First-principles data

## 3C-SiC (F-43m), interstitial B, charge +1, no free-carrier scattering, 1e20 defects/cm³
HSE06 (partly with r2SCAN force constants) + T-matrix and Boltzmann transport results
remark: the same calculation in r2SCAN missed its lab check on dopants that give free carriers; the defect's scattering is probably a little low; may not be converged in the phonon mesh; from a small supercell, whose images affect the defect strongly
lattice thermal conductivity at 300 K with defect scattering from force-constant changes only (defect mass neglected): 328 W m-1 K-1